Simulation summary

DFT-PBE run on zirconium diarsenide (space group Pnma) finished: DOS near EF (about ±0.4 eV) = 0.193 states/eV per atom
revPBE run on TaNb5N6 (space group P-62m) finished: DOS near EF (about ±0.4 eV) = 0.205 states/eV per atom
DFT-r2SCAN run on Tl6Sb5Bi (space group P-4m2), constrained to the In6Sb5Bi lattice (remark: doubtful) finished: DOS near EF (about ±0.4 eV) = 0.121 states/eV per atom
DFT (LDA) run on Nb4KO5F (space group P4/mmm), shear strain of +3.6% between the [100] and [001] directions finished: DOS near EF (about ±0.4 eV) = 0.244 states/eV per atom
RPBE run on PbLa4Sb2 (space group I-42d) (remark: doubtful: the average over energy may be far from the value at the Fermi level itself, and can even change the other way) finished: DOS near EF (about ±0.4 eV) = 0.822 states/eV per atom
AM05 run on TaSi5C6 (space group P3m1), biaxial ε∥ = +3%, (0001) plane finished: DOS near EF (about ±0.4 eV) = 0.169 states/eV per atom
revTPSS run on Al4Pt (space group Ccce) finished: DOS near EF (about ±0.4 eV) = 0.386 states/eV per atom
DFT-r2SCAN run on Co2PtPd (space group Pmmm), no spin finished: DOS near EF (about ±0.4 eV) = 2.083 states/eV per atom